compound; case; theory; remark; ¹¹⁵In C_Q [MHz]
amorphous InGaZnO4 of low density (5.53 g/cm³); In atom (bonded to 6 O at 2.07 to 2.65 Å), defect-free, quenched sample 6; r2SCAN with semicore states; "such values missed their lab check, which had only other elements; a learned potential made the glass"; 361